Task: estimate the r2SCAN result for an O atom (bonded to 2 Ga and 2 Zn; to 2 Ga and 1 Zn without the defect; 3.08 Å from the defect) at an O vacancy (charge +2; the missing O was bonded to 1 In and 2 Ga; nearest metals Ga at 2.2 Å, In at 2.6 Å, Ga at 3.0 Å, Zn at 3.4 Å and In at 3.5 Å) in amorphous In-Ga-Zn oxide (In:Ga:Zn = 1:3:2) (remark: such values missed their lab check; a learned potential made the glass; includes a lasting rearrangement of the glass).
Answer: ¹⁷O quadrupole coupling C_Q (eQV_zz/h) 4.50 MHz and ηQ 0.84